HISS+SOC gives ordered LaSe<sub>0.5</sub>S<sub>1.5</sub> (Imm2, No. 44) (remark: doubtful: it includes the strain energy of another functional's geometry) a formation energy referenced to the Immm phases of LaSe<sub>2</sub> and LaS<sub>2</sub> of -16.96 meV per atom.